Calculated properties

| Compound | Symmetry | Method | Computed band gap [eV] |
|---|---|---|---|
| VNbO4 | No. 30 | r2SCAN+rVV10 | 0.37 |
| Ag3I2Br | No. 47 | HSE06 hybrid DFT | 1.64 |